## Mn3Ir (P6_3/mmc, No. 194)
r²SCAN, by a search for non-collinear orders results
M_tot (noncollinear): 0.00 μB per formula unit

## Cu2O(SO4) (C2/m)
r²SCAN, by a search for non-collinear orders results
M_tot (noncollinear): 0.00 μB per formula unit

## CoZn3 (P6_3/mmc, No. 194)
r²SCAN, by a search for non-collinear orders results
M_tot (noncollinear): 0.00 μB per formula unit